When Y2RhZn [P4/mmm] (+3% biaxial strain in the (001) plane, other dimensions held) is calculated with MACE-MPA-0 (machine-learned potential) (remark: without LO-TO splitting), the highest zone-center phonon is 148 cm⁻¹.

We ran r2SCAN on Pt3PdGe2Si2 [Pm] (-1.6% uniaxial strain along [100]) and found that its longest distance from Pd to its first shell of neighbours is 2.965 Å and its mean transverse strain is 0.538 %.

We ran EAM (force field) on Fe2CoPd3Ni2 [Pmmm] (-1.5% biaxial strain in the (100) plane) and found that its volume is 12.7 Å³ per atom.

We ran rSCAN on Ta3VN4O4 [Cm] (remark: doubtful) and found that its electron effective mass is 1.93 electron masses.

We ran PET-OMAD-S (machine-learned potential) on ordered Mg0.5Zn0.5O [R3m] (-2.25% biaxial strain in the (10-10) plane) and found that its lowest optical phonon at the zone centre (negative if imaginary) is 113.0 cm⁻¹.

We ran HSE06@PBE on alpha-Ga2O3 [R-3c] (-1.5% biaxial strain in the (11-20) plane, other dimensions held) and found that its computed smallest direct gap is 4.479 eV. Experiment gives unstrained Ga2O3 (α (corundum), R-3c) a smallest direct gap of 5.3 eV.

We ran PBE on ordered InP0.75As0.25 [R-3m] (-0.8% biaxial strain in the (10-10) plane) and found that its volume is 22.1 Å³ per atom.

We ran LDA on P2OTe2 [P4/nmm] (remark: doubtful) and found that its density of states within about 0.2 eV of the Fermi level is 0.171 states/eV per atom.

When Pb2FeTaO6 [P4/mmm] is calculated with r2SCAN (remark: not the ground state; doubtful: it includes the strain energy of another functional's geometry), the formation energy is -2.07 eV per atom.

We ran SevenNet-0 (machine-learned potential) on PbSrZr2O6 [Fm-3m] and found that its bulk modulus is 159 GPa.

When HfZrSn2Se8 [C2] (-1% biaxial strain in the (010) plane) is calculated with r2SCAN (remark: doubtful), the hole mass (harmonic mean over directions) is 0.688 m_e.

When wurtzite aluminum arsenide [P6_3mc] (on the lattice of GaAs) is calculated with HSEsol, the computed smallest direct gap is 2.483 eV. Experiment gives unstrained AlAs (zinc blende, F-43m) a smallest direct gap of 3.03 eV (300 K).

When Ge2SbAsTe5 [P3m1] (-0.75% biaxial strain in the (0001) plane) is calculated with LDA+SOC (remark: doubtful: the gap is so narrow that the bands may be crossed or inverted), the computed smallest direct gap is 0.034 eV.

When In2GaSbAs2 [Cm] is calculated with PET-OMat-S (machine-learned potential), the volume is 29.7 Å³ per atom.

When CdMn3Ru4O12 [Im-3] is calculated with PBE+U, the largest spin moment on one atom is 4.280 μB.

We ran PBE on ordered Ga0.5Al0.5Sb [P-4m2] and found that its bulk modulus is 47 GPa.